Calculated properties

Q: What does HSE06 on r2SCAN geometries give for a Zn atom (bonded to 4 O; 2.62 Å from the defect) at interstitial H (charge -1; as H on metal; nearest metals Ga at 1.8 Å, In at 2.1 Å, Zn at 2.6 Å, Zn at 2.7 Å and In at 3.0 Å) in amorphous In-Ga-Zn oxide (In:Ga:Zn = 2:1:1) (remark: such values missed their lab check; a learned potential made the glass; usually not the lowest form at this charge)?
A: The ⁶⁷Zn quadrupole coupling constant (C_Q) is 10.5 MHz.

Task: estimate the LAK on r2SCAN geometries result for a Zn atom (bonded to 4 O; 2.97 Å from the defect) at interstitial H (charge -1; as H on metal; nearest metals Ga at 1.6 Å, Zn at 2.1 Å, Zn at 3.0 Å, In at 3.2 Å and Zn at 3.3 Å) in amorphous mixed oxide of indium, gallium and zinc in the atomic proportions 1:1:2 (remark: such values missed their lab check; a learned potential made the glass; usually not the lowest form at this charge; includes a lasting rearrangement of the glass).
Answer: ⁶⁷Zn quadrupole coupling constant (C_Q) -16.9 MHz

Q: What does r2SCAN with semicore states give for a Zn atom (bonded to 4 O at 1.89 to 2.03 Å) (the higher in coupling of 2 such) in amorphous mixed oxide of indium, gallium and zinc in the atomic proportions 1:3:6 (defect-free, melt-quenched sample 3) (remark: such values missed their lab check; a learned potential made the glass)?
A: The ⁶⁷Zn quadrupole coupling constant (C_Q) is -20.2 MHz.

Task: estimate the HSE06 on r2SCAN geometries result for a Zn atom (bonded to 4 O; 3.95 Å from the defect) at an O vacancy (charge +2; the missing O was bonded to 2 In and 1 Zn; nearest metals Zn at 2.4 Å, Zn at 2.8 Å, In at 2.9 Å, Ga at 3.9 Å and Zn at 4.0 Å) in amorphous InGaZnO4 with a low mass density of 4.75 g cm⁻³ (remark: such values missed their lab check; a learned potential made the glass; includes a lasting rearrangement of the glass; the sign means little, as η is near 1).
Answer: ⁶⁷Zn quadrupole coupling constant (C_Q) 13.1 MHz

Q: What does HSE06 on r2SCAN geometries give for a Zn atom (bonded to 4 O; 3.69 Å from the defect) at interstitial H (charge -1; as a hydroxyl; nearest metals In at 2.6 Å, In at 2.6 Å, In at 2.8 Å, Zn at 3.1 Å and In at 3.2 Å) in amorphous mixed oxide of indium, gallium and zinc in the atomic proportions 2:2:1 (remark: such values missed their lab check; a learned potential made the glass; metals trap two of the electrons, and in HSE06 such forms are almost never as stable as charge +1; includes a lasting rearrangement of the glass)?
A: The ⁶⁷Zn quadrupole coupling constant (C_Q) is 17.3 MHz.

Task: estimate the LAK on r2SCAN geometries result for a Zn atom (bonded to 4 O; 3.37 Å from the defect) at interstitial H (charge -1; as H on metal; nearest metals Zn at 1.6 Å, Zn at 2.0 Å, Zn at 2.5 Å, Zn at 2.7 Å and Zn at 3.1 Å) in amorphous mixed oxide of indium, gallium and zinc in the atomic proportions 1:1:4 (remark: such values missed their lab check; a learned potential made the glass; usually not the lowest form at this charge).
Answer: ⁶⁷Zn quadrupole coupling constant (C_Q) 12.7 MHz

Task: estimate the r2SCAN result for a Zn atom (bonded to 4 O at 1.89 to 2.31 Å) in amorphous indium-zinc oxide (1:5 In:Zn) (defect-free, melt-quenched sample 2) (remark: such values missed their lab check; a learned potential made the glass; the sign means little, as η is near 1).
Answer: ⁶⁷Zn quadrupole coupling constant (C_Q) 35.6 MHz and quadrupolar asymmetry parameter ηQ 0.93

Task: estimate the HSE06 on r2SCAN geometries result for a Zn atom (bonded to 3 O and 1 H; to 4 O without the defect; 1.80 Å from the defect) at interstitial H (charge -1; as H on metal; nearest metals Zn at 1.6 Å, Zn at 1.8 Å, Zn at 2.6 Å, Ga at 2.9 Å and Zn at 3.2 Å) in amorphous gallium-zinc oxide (1:5 Ga:Zn) (remark: such values missed their lab check; a learned potential made the glass; usually not the lowest form at this charge).
Answer: ⁶⁷Zn quadrupole coupling constant (C_Q) 42.7 MHz